Calculated properties

[LDA] ordered AlAs0.5Sb0.5 in #160, neutral missing aluminum atom (next to 1 As and 3 Sb), calculated in a cell of 28 atoms (remark: doubtful): net magnetic moment of the simulation cell (spin only) = 0.000 Bohr magnetons, largest atomic spin magnetic moment = 0.000 Bohr magnetons